DFT results

Crystal & Space group & Case & Theory & Remark & Result \\
\hline
C8N8Ni2W(112) surface & I4/mcm & terminated by C2N2 over Ni2W2, from the bulk band edges & HSE06 & - & ionization energy 5.11 eV \\
YAl3O6 & C2/c & neutral Al vacancy, site 8f at 0.21 0.1 0.78, Al-rich & r2SCAN & - & formation energy 11.97 eV \\
As2BK3(001) surface & C2/c & terminated by K over As, from the bulk band edges & r²SCAN+rVV10 & - & electron affinity 0.64 eV \\
AgO14P4Ru2(010) surface & P-1 & terminated by PO over a half-occupied layer of O and O & r2SCAN & - & work function 5.06 eV \\
SrNiF6 & R-3m & (11-20) surface, ending in 2 F over SrNiF2 & r²SCAN+U & - & outer atoms move out from slab middle (F) 0.04 Å \\
Rb3SmP2S8 & P21 & (10-2) surface, ending in S over 2 S & r²SCAN+rVV10 & 4f levels left out & tensile surface stress averaged over directions 0.3 N/m \\
beta-N4Si3 & - & nearest-neighbor Hf_Si–P_Si pair & HSE06 & - & binding energy (positive if they attract) (Hf_Si(0) + P_Si(+1) → Hf_Si–P_Si(+1)) 0.26 eV; binding energy (positive if they attract) (Hf_Si(0) + P_Si(-1) → Hf_Si–P_Si(-1)) 0.92 eV \\
Hf7O16Zr(001) surface & P-1 & terminated by 2 O over HfZr, from the bulk band edges & r2SCAN & - & electron affinity 2.38 eV \\